Computed values

At the r²SCAN level, Pd2AgSb (Fm-3m, #225) shows a computed band gap E_g of 0.00 eV. According to MACE-MPA-0 (machine-learned potential), CdSn4S5 (R-3m, #166) (remark: without LO-TO splitting) has a highest-frequency Γ mode without LO–TO splitting of 234 1/cm. According to PBEsol+D4, SrSbBiO6 (P312) has a V/N of 15.0 Å3/atom. At the r2SCAN+D3(BJ) level, Zr2Pt2S2Te5Se (Cm, #8) shows an average bond length from Se to its 3 closest atoms of 2.625 Å and an average bond length from Te to its 3 closest atoms of 2.864 Å.